Computed values

Pt4Cu3Al3(11-20) slab (P3m1), 6.2 Å slab; DFT (PBEsol); work function: 4.8 eV
SrCu2In5 (C2/m), (001) surface, 4.0 Å film; DFT (r2SCAN); work function: 4.2 eV
MgVN2(11-20) slab (R-3m), 8.7 Å slab; DFT (PBEsol); work function: 3.5 eV
LaPd2Ga(11-20) slab (P6_3/mmc), 11.0 Å slab; hybrid DFT (HSE06); work function: 3.5 eV
Cs2TcBr4I2(1 0 1) slab (I4/mmm), 12.4 Å slab; rev-vdW-DF2; work function: 5.1 eV
Sc4ZrCu5 (P4/mmm), (101) surface, 12.6 Å film; r²SCAN+rVV10; work function: 3.7 eV
MgSnP(1 0 0) slab (P4/nmm), 17.5 Å slab; v2-sregTM; work function: 3.9 eV
Ca3Y(1 0 0) slab (P4/nmm), 9.4 Å slab; DFT (r2SCAN); work function: 2.8 eV